DFT results

a-InGaZnO4 cooled at a rate of 270 × 10¹² K/s, Ga atom (neighbours O at 1.82, 1.83, 1.87 and 1.89 Å; nearest metal In at 3.01 Å; 2.6 Å from the defect) at interstitial H (charge +1; as a hydroxyl; nearest metals Zn at 2.4 Å, Zn at 2.5 Å, Zn at 2.6 Å, Ga at 2.6 Å and In at 2.6 Å) by LAK on r2SCAN geometries (remark: such values missed their lab check; a learned potential made the glass) => NQCC C_Q for Ga-71 -18.3 MHz, electric field gradient asymmetry parameter 0.78